WMoN(112̄0) slab (R3m), 5.7 Å film
functional: LDA
WF: 4.46 eV